potassium tetrachloroborate (P2_1/m) by r2SCAN+rVV10 => n(K 3p) per atom summed over filled states 6.0, potassium 3p band centre (filled states only, valence band top at zero) -11.32 eV, n(B 2p) per atom summed over filled states 2.1, n(Cl 3p) per atom summed over filled states 5.3, chlorine 3p band centre (filled states only, valence band top at zero) -1.60 eV
MgO4Ti2 (P1) by r2SCAN+U => n(Ti 3d) per atom summed over filled states 2.2, titanium 3d band centre (filled states only, valence band top at zero) -3.51 eV, n(O 2p) per atom summed over filled states 5.1, oxygen 2p band centre (filled states only, valence band top at zero) -5.10 eV
BaGe4LaPt4 (Pm) by DFT-r2SCAN => n(Pt 5d) per atom summed over filled states 9.0, centre of gravity of the occupied Pt 5d states with respect to the Fermi energy -3.69 eV, n(Ge 4s) per atom summed over filled states 1.5, centre of gravity of the occupied Ge 4s states with respect to the Fermi energy -8.89 eV, n(Ge 4p) per atom summed over filled states 2.9, centre of gravity of the occupied Ge 4p states with respect to the Fermi energy -3.56 eV
La2Ni4BiSb3 (P-4m2) by DFT-r2SCAN => n(Sb 5p) per atom summed over filled states 3.6, centre of gravity of the occupied Sb 5p states with respect to the Fermi energy -3.64 eV
MAX-phase CGaV2 by DFT-r2SCAN => n(C 2p) per atom summed over filled states 3.3, centre of gravity of the occupied C 2p states with respect to the Fermi energy -4.69 eV
calcium dioxide (C2/c) by DFT-r2SCAN => n(O 2p) per atom summed over filled states 4.7, oxygen 2p band centre (filled states only, valence band top at zero) -2.95 eV
GeInO6Sb (P4_2nm) by DFT-r2SCAN => n(In 5s) per atom summed over filled states 0.5, indium 5s band centre (filled states only, valence band top at zero) -5.51 eV, n(In 5p) per atom summed over filled states 0.7, indium 5p band centre (filled states only, valence band top at zero) -3.68 eV, n(Ge 4s) per atom summed over filled states 0.6, germanium 4s band centre (filled states only, valence band top at zero) -8.12 eV
CaIr6Ge3Si (P-6m2) by DFT-r2SCAN => n(Ir 5d) per atom summed over filled states 8.1, centre of gravity of the occupied Ir 5d states with respect to the Fermi energy -3.19 eV, n(Ge 4s) per atom summed over filled states 1.4, centre of gravity of the occupied Ge 4s states with respect to the Fermi energy -9.67 eV, n(Ge 4p) per atom summed over filled states 2.9, centre of gravity of the occupied Ge 4p states with respect to the Fermi energy -4.39 eV
Al8La3Zr (R3m) by DFT-r2SCAN => n(Al 3p) per atom summed over filled states 2.1, centre of gravity of the occupied Al 3p states with respect to the Fermi energy -3.01 eV
BiO5PV (P-1) by r2SCAN+U => n(Bi 6s) per atom summed over filled states 1.7, bismuth 6s band centre (filled states only, valence band top at zero) -10.77 eV, n(Bi 6p) per atom summed over filled states 1.4, bismuth 6p band centre (filled states only, valence band top at zero) -6.27 eV, n(V 3d) per atom summed over filled states 3.4, vanadium 3d band centre (filled states only, valence band top at zero) -0.76 eV
Pd6Ti5Zr (Cmmm) by DFT-r2SCAN => n(Zr 4d) per atom summed over filled states 3.1, centre of gravity of the occupied Zr 4d states with respect to the Fermi energy -2.43 eV, n(Ti 3d) per atom summed over filled states 2.8, centre of gravity of the occupied Ti 3d states with respect to the Fermi energy -1.76 eV, n(Pd 4d) per atom summed over filled states 9.2, centre of gravity of the occupied Pd 4d states with respect to the Fermi energy -3.82 eV
Au3Zn (I41/acd) by DFT-r2SCAN => n(Au 5d) per atom summed over filled states 9.8, centre of gravity of the occupied Au 5d states with respect to the Fermi energy -4.76 eV, n(Zn 3d) per atom summed over filled states 10, centre of gravity of the occupied Zn 3d states with respect to the Fermi energy -7.78 eV
CrSi4Ti (P2) by DFT-r2SCAN => n(Ti 3d) per atom summed over filled states 3.3, centre of gravity of the occupied Ti 3d states with respect to the Fermi energy -2.17 eV, n(Cr 3d) per atom summed over filled states 5.5, centre of gravity of the occupied Cr 3d states with respect to the Fermi energy -2.19 eV, n(Si 3p) per atom summed over filled states 2.7, centre of gravity of the occupied Si 3p states with respect to the Fermi energy -4.70 eV
Ca4GeP (P4/mmm) by DFT-r2SCAN => n(Ge 4s) per atom summed over filled states 1.7, centre of gravity of the occupied Ge 4s states with respect to the Fermi energy -8.22 eV, n(Ge 4p) per atom summed over filled states 4.5, centre of gravity of the occupied Ge 4p states with respect to the Fermi energy -1.82 eV, n(P 3p) per atom summed over filled states 4.9, centre of gravity of the occupied P 3p states with respect to the Fermi energy -3.19 eV
Rh2Zn4GeSi (P-6m2) by DFT-r2SCAN => n(Ge 4p) per atom summed over filled states 3.3, centre of gravity of the occupied Ge 4p states with respect to the Fermi energy -3.98 eV, n(Si 3p) per atom summed over filled states 3.3, centre of gravity of the occupied Si 3p states with respect to the Fermi energy -3.96 eV
NpO8PaZn2 (C2/m) by DFT-r2SCAN => n(Np 6d) per atom summed over filled states 1.6, neptunium 6d band centre (filled states only, valence band top at zero) -3.90 eV, n(Np 5f) per atom summed over filled states 3.5, neptunium 5f band centre (filled states only, valence band top at zero) -2.37 eV, n(O 2p) per atom summed over filled states 4.6, oxygen 2p band centre (filled states only, valence band top at zero) -2.56 eV
GaGeSrZn2 (Imm2) by DFT-r2SCAN => n(Ge 4s) per atom summed over filled states 1.5, centre of gravity of the occupied Ge 4s states with respect to the Fermi energy -8.71 eV, n(Ge 4p) per atom summed over filled states 3.7, centre of gravity of the occupied Ge 4p states with respect to the Fermi energy -2.90 eV
YGaSe2 (R-3m) by r2SCAN+rVV10 => n(Y 4d) per atom summed over filled states 1.8, n(Ga 4s) per atom summed over filled states 1.9, gallium 4s band centre (filled states only, valence band top at zero) -4.46 eV, n(Ga 4p) per atom summed over filled states 1.0, n(Se 4p) per atom summed over filled states 4.6, selenium 4p band centre (filled states only, valence band top at zero) -3.52 eV
Ge4La2PtRh (Amm2) by DFT-r2SCAN => n(La 5d) per atom summed over filled states 2.1, centre of gravity of the occupied La 5d states with respect to the Fermi energy -2.52 eV, n(La 4f) per atom summed over filled states 0.2, centre of gravity of the occupied La 4f states with respect to the Fermi energy -1.79 eV, n(Rh 4d) per atom summed over filled states 8.3, centre of gravity of the occupied Rh 4d states with respect to the Fermi energy -2.79 eV
Cd2LaNaO4 (I4/mmm) by DFT-r2SCAN => n(La 5d) per atom summed over filled states 1.3, lanthanum 5d band centre (filled states only, valence band top at zero) -2.47 eV, n(La 4f) per atom summed over filled states 0.3, lanthanum 4f band centre (filled states only, valence band top at zero) -1.09 eV, n(Cd 4d) per atom summed over filled states 9.9, cadmium 4d band centre (filled states only, valence band top at zero) -6.98 eV
Co2Ga3Pd (P4/mmm) by DFT-r2SCAN => n(Co 3d) per atom summed over filled states 8.0, centre of gravity of the occupied Co 3d states with respect to the Fermi energy -1.85 eV, n(Pd 4d) per atom summed over filled states 9.3, centre of gravity of the occupied Pd 4d states with respect to the Fermi energy -3.86 eV, n(Ga 4s) per atom summed over filled states 1.0, centre of gravity of the occupied Ga 4s states with respect to the Fermi energy -7.83 eV
K5HF4 (R-3m) by DFT-r2SCAN => n(K 3p) per atom summed over filled states 6.0, potassium 3p band centre (filled states only, valence band top at zero) -12.71 eV, n(H 1s) per atom summed over filled states 1.6, hydrogen 1s band centre (filled states only, valence band top at zero) -0.29 eV, n(F 2p) per atom summed over filled states 5.8, fluorine 2p band centre (filled states only, valence band top at zero) -3.30 eV
AsAu4Ba2Ge3 (P-4m2) by DFT-r2SCAN => n(Ba 5p) per atom summed over filled states 6.0, centre of gravity of the occupied Ba 5p states with respect to the Fermi energy -13.44 eV, n(Au 5d) per atom summed over filled states 9.6, centre of gravity of the occupied Au 5d states with respect to the Fermi energy -4.87 eV, n(Ge 4s) per atom summed over filled states 1.7, centre of gravity of the occupied Ge 4s states with respect to the Fermi energy -8.35 eV
K2Cd2Te2Se (C2/m) by r2SCAN+rVV10 => n(K 3p) per atom summed over filled states 6.0, potassium 3p band centre (filled states only, valence band top at zero) -13.52 eV, n(Cd 4d) per atom summed over filled states 10, cadmium 4d band centre (filled states only, valence band top at zero) -8.17 eV, n(Te 5s) per atom summed over filled states 1.9, tellurium 5s band centre (filled states only, valence band top at zero) -10.33 eV